Compound & Space group & System & Functional & Result \\
\hline
orthorhombic CoPdGe$_{2}$ & Pmn2$_{1}$, #31 & +3% uniaxial strain along [100] & PBEsol & N(E) within ~0.2 eV of E$_{F}$ 0.334 states/eV per atom; strain energy 1.971 meV/atom; uniaxial normal stress (compression negative) 1.638 GPa \\
Bi$_{5}$SbSe$_{9}$ & - & 2D sheet & LDA & electron effective mass 0.10 m_e \\